ordered Mg₀.₂₅Zn₀.₇₅S in P3m1, trigonal, Br substituting for S (site 7 of 8), substituted fraction x = 1/24 | HLE16 (remark: doubtful: the moment doesn't fit the electron count, so bands are partly filled on this k-mesh) | total magnetic moment per cell: 0.751 Bohr magnetons | highest spin magnetic moment among all atomic sites: 0.034 Bohr magnetons
4H-silicon carbide, Ag substituting for Si (site 1 of 2), 6.25% Ag doping | MS2 (remark: doubtful) | total magnetic moment per cell: 1.058 Bohr magnetons
Y₃ScO₆ in R-3, rhombohedral, Ni substituting for Sc (site 1 of 2), substituted fraction x = 1/4 | DFT-PBEsol | total magnetic moment per cell: 1 Bohr magnetons | highest spin magnetic moment among all atomic sites: 0.752 Bohr magnetons
cubic calcium metasilicate perovskite in Pm-3m, cubic, Y substituting for Ca, 12.5% Y doping | DD-RSH-CAM (remark: doubtful) | total magnetic moment per cell: 0.250 Bohr magnetons | highest spin magnetic moment among all atomic sites: 0.019 Bohr magnetons
KBa₂BiO₅ in Immm, orthorhombic, P substituting for O (next to 1 Bi), substituted fraction x = 1/20 | DFT-PBEsol | total magnetic moment per cell: 1 Bohr magnetons | highest spin magnetic moment among all atomic sites: 0.485 Bohr magnetons
Sr2TeBr2 in P-3m1, neutral Br vacancy, 30-atom cell | r²SCAN+D3(BJ) | total magnetic moment per cell: 1 Bohr magnetons | highest spin magnetic moment among all atomic sites: 0.038 Bohr magnetons
skippenite (Bi₂Se₂Te) in R-3m, rhombohedral, Ru substituting for Bi, substituted fraction x = 1/14 | DFT-r2SCAN | total magnetic moment per cell: 1 Bohr magnetons
ScAl₂B₃N₆ in Cm, monoclinic, Ge substituting for Al (site 2 of 2), substituted fraction x = 1/6 | DFT-PBEsol | total magnetic moment per cell: 1 Bohr magnetons | highest spin magnetic moment among all atomic sites: 0.155 Bohr magnetons